Calculated properties

crystal  case  functional  remark  result
SiH3CH3/C54-TiSi2(131) (Si/Ti-terminated, axis convention a < b < c)  -  rev-vdW-DF2  this method missed its lab check  adsorption energy (negative if bound) -1.18 eV; formation energy (against CH4(g), SiH4(g) and H2(g)) -0.93 eV
Al(Me-amd)(C2H5)2 adsorbed on Al/Cu-terminated η2-CuAl(001) (axes b < c < a)  Me-amd: N,N'-dimethylacetamidinate  RPBE//rev-vdW-DF2  the same calculation in rev-vdW-DF2 missed its lab check  adsorption energy (negative if bound) 0.06 eV; formation energy (against Al(s), CH4(g), NH3(g) and H2(g)) 7.62 eV
CH3OH adsorbed on Mo(321) already carrying 3.0 (CH3)3CN adsorbates per square nanometre  surface cell area 1.67 nm²  rev-vdW-DF2  this method missed its lab check on clean surfaces; the layer has a lower arrangement that the search missed; the search may have missed a lower arrangement of the layer  adsorption energy (negative if bound) -0.87 eV
MoCl5* on bixbyite In2O3(111) fluorinated with 3.4 bridging F per nm²  intact molecule, surface coverage 0.56 nm^-2  r²SCAN+rVV10  not checked against measurements; at best metastable, as a reacted form is lower in r2SCAN+rVV10; a bond of the surface opens  adsorption energy (negative if bound) -2.39 eV
Mo((CH3)3CN)2(N(CH3)2)2 adsorbed on Si-terminated tetragonal MoSi2(112) precovered with 4.8 CH3 per nm²  surface cell area 1.65 nm²  r²SCAN+rVV10//rev-vdW-DF2  the same calculation in rev-vdW-DF2 missed its lab check on clean surfaces  adsorption energy (negative if bound) -0.66 eV
HfCp(NMe2)3 adsorbed on hydroxylated wurtzite ZnO(0001), with 5.6 bridging OH per nm²  intact molecule, surface coverage 0.92 nm^-2  ωB97M-V//r²SCAN+rVV10  not checked against measurements; partly dissociated, with a bond stretched by over 18%; the slab has an unscreened polarization field; a bond of the surface opens  adsorption energy (negative if bound) -2.45 eV
Hf(OtBu)4 adsorbed on Si0.5Ge0.5(100)-(2×1), with one H on each dimer atom  intact molecule, surface coverage 0.41 nm^-2  ωB97M-V//r²SCAN+rVV10  not checked against measurements; one random arrangement of the alloy  adsorption energy (negative if bound) -0.91 eV
H2 adsorbed on the N(CH3)2-precovered Al-terminated Al3Ti(110) surface (3.6 N(CH3)2/nm²)  surface cell area 1.4 nm²  optB88-vdW//rev-vdW-DF2  the same calculation in rev-vdW-DF2 missed its lab check on clean surfaces  adsorption energy (negative if bound) -0.10 eV; change in adsorption energy from the clean surface (positive if weaker) -0.03 eV
N2 on clean InP(110)  intact molecule, surface coverage 0.68 nm^-2  r²SCAN+rVV10  this method missed its lab check  adsorption energy (negative if bound) -0.21 eV
HBr adsorbed on amorphous Si3N4 with 4.3 F and 4.3 NH per nm²  coverage 0.86 per nm², intact  ωB97M-V//r²SCAN+rVV10  not checked against measurements; one small patch, and a learned potential made the glass; the surface is metastable, as it has a lower form; at best metastable, as a reacted form is lower in r2SCAN+rVV10  adsorption energy (negative if bound) -0.32 eV
O3 adsorbed on bare tetragonal SrTiO3(001), SrO-ended  coverage 0.83 per nm², intact  ωB97M-V//r²SCAN+rVV10  the real surface's reconstruction is left out; at best metastable, as a reacted form is lower in r2SCAN+rVV10  adsorption energy (negative if bound) -1.34 eV
AlCl adsorbate on Ni2Al3(10-11), Al-terminated  -  rev-vdW-DF2  this method missed its lab check  adsorption energy (negative if bound) -2.21 eV; formation energy (against Al(s), HCl(g) and H2(g)) -1.83 eV
RhCl(CO)2 on Al/Rh-terminated RhAl(110) in the presence of preadsorbed rhodium (15.8 × 10¹⁴ atoms/cm²)  surface cell area 1.01 nm²  optB88-vdW//rev-vdW-DF2  the same calculation in rev-vdW-DF2 missed its lab check on clean surfaces; the surface itself rearranges  adsorption energy (negative if bound) -4.01 eV
CH3CH(CH3)OH adsorbed on Ir(111) already carrying 2.9 CH2CHCH2 adsorbates per square nanometre  surface cell area 1.03 nm²  optB88-vdW//rev-vdW-DF2  the same calculation in rev-vdW-DF2 missed its lab check on clean surfaces; the layer rearranges into a higher form than its reference, and a lower one may exist  adsorption energy (negative if bound) -0.60 eV; change in adsorption energy from the clean surface (positive if weaker) 0.31 eV
WOF_ad on the Si termination of tetragonal WSi2(112) already bearing F adatoms at an areal density of 9.6 nm⁻²  surface cell area 1.24 nm²  optB88-vdW//rev-vdW-DF2  the same calculation in rev-vdW-DF2 missed its lab check on clean surfaces; the surface itself rearranges; the layer rearranges into a higher form than its reference, and a lower one may exist; may include a further rebuilding of the surface  adsorption energy (negative if bound) -5.40 eV; change in adsorption energy from the clean surface (positive if weaker) 0.39 eV
MeOH adsorbed on hydroxylated α-Al2O3(0001), with 5.1 terminal OH and 5.1 bridging OH per nm²  intact molecule, surface coverage 0.73 nm^-2  HSE06-D3//r²SCAN+rVV10  not checked against measurements; a bond of the surface opens  adsorption energy (negative if bound) -0.99 eV
RuCp2 adsorbed on Si(100)-(2×1), with one Br on each dimer atom  intact molecule, surface coverage 0.85 nm^-2  r²SCAN+rVV10  not checked against measurements  adsorption energy (negative if bound) -0.63 eV
AlH(CH3)2 adsorbed on the Cl-precovered (7.8 nm⁻²), Al/Ir-terminated IrAl(110) surface  surface cell area 1.02 nm²  rev-vdW-DF2  this method missed its lab check on clean surfaces; an adsorbed state may be short-lived; it may split as it lands  adsorption energy (negative if bound) -1.67 eV
OH adsorbed on bare 4H-SiC(11-20)  intact molecule, surface coverage 0.93 nm^-2  ωB97M-V//r²SCAN+rVV10  the same calculation in r2SCAN+rVV10 missed its lab check  adsorption energy (negative if bound) -4.25 eV
N2H4 adsorbed on Rh(111) precovered with 1.3 hfac per nm²  1.57 nm² cell, hfac: hexafluoroacetylacetonate  RPBE//rev-vdW-DF2  the same calculation in rev-vdW-DF2 missed its lab check on clean surfaces  adsorption energy (negative if bound) -1.10 eV
CH2CCH2 on Si-terminated NiSi2(111) with 15.6 Ni atoms per nm² preadsorbed  surface cell area 1.15 nm²  rev-vdW-DF2  this method missed its lab check on clean surfaces  adsorption energy (negative if bound) -1.49 eV; change in adsorption energy from the clean surface (positive if weaker) 0.55 eV
SiH2Cl2 adsorbed on Co/Si-terminated CoSi(100) precovered with 1.3 iPr-amd per nm²  1.56 nm² cell, iPr-amd: N,N'-diisopropylacetamidinate  r²SCAN+rVV10//rev-vdW-DF2  the same calculation in rev-vdW-DF2 missed its lab check on clean surfaces; it may split as it lands; the slab's lower magnetic state isn't used  adsorption energy (negative if bound) -2.03 eV
SiHCl3 adsorbed on Si-terminated CoSi2(111) precovered with 3.6 CO per nm²  1.12 nm² cell  optB88-vdW//rev-vdW-DF2  the same calculation in rev-vdW-DF2 missed its lab check on clean surfaces  adsorption energy (negative if bound) -0.62 eV; change in adsorption energy from the clean surface (positive if weaker) -0.12 eV
ZnEt2 adsorbed on GaN(10-10), with one F on each top Ga and one H on each top N  coverage 1.01 per nm², intact  ωB97M-V//r²SCAN+rVV10  not checked against measurements  adsorption energy (negative if bound) -0.91 eV